B3 AlP, +2.25% (001) biaxial strain | WC | calculated E_gap 1.26 eV [expt.: unstrained AlP (F-43m): band gap 2.45 eV (300 K)]
cubic ordered BaZr0.5Ti0.5O3 (space group Fm-3m, No. 225), at 2.5 gigapascals | PBE | ε_s 135.0
SrMgF4 (space group P4/mmm) | RPBE | calculated minimum direct band gap 5.979 eV
rhombohedral ordered Ga0.5Al0.5N (space group R3m, No. 160) | LDA | C33 442.6 GPa | C44 51.43 GPa
Ag5Ti2F13 (space group C2/m), +1% biaxial strain in the (001) plane | PBEsol (remark: doubtful) | orientationally averaged effective hole mass (harmonic average) 4.463 m₀
hcp Zn (space group P63/mmc), +2% uniaxial strain along [0001] | PET-OMat-S (machine-learned potential) (remark: doubtful: it relaxed to a cell whose proportions differ from the given one's by over 8%) | energy difference ΔE with respect to the unstrained lattice 0.229 meV atom⁻¹ | uniaxial stress σ (positive in tension) 0.254 GPa
tetragonal strontium aluminum zirconium oxide SrAl2ZrO6 (space group P4/mmm, No. 123), at the lattice parameters of BaAl2ZrO6 | PBE | calculated E_gap 1.65 eV
Cs6CuAgO2 (space group P-6m2), -1% biaxial strain in the (0001) plane | PBEsol (remark: doubtful) | orientationally averaged effective hole mass (harmonic average) 1.183 m₀
orthorhombic ruthenium antimonide Ru3Sb (space group Pmmn, No. 59) | PBE | bulk modulus 224 GPa
hexagonal tin sulfide SnS (space group P6_3mc, No. 186) | r2SCAN+rVV10 (remark: doubtful: it relaxed to a cell whose proportions differ from the given one's by over 8%) | mean density of states in a window of roughly ±0.2 eV centred on E_F 0.042 states/eV per atom
monoclinic hafnium tantalum niobium nitride HfTa2NbN4 (space group P2/m, No. 10) | r2SCAN+rVV10 | average volume per atom 10.8 A^3/atom
orthorhombic ordered SrHf0.5Ti0.5O3 (space group Pmm2, No. 25), +1.5% (100) biaxial strain | PBEsol | longest center-to-vertex distance in the Hf coordination polyhedron 2.120 Å | (100) out-of-plane strain -0.917 %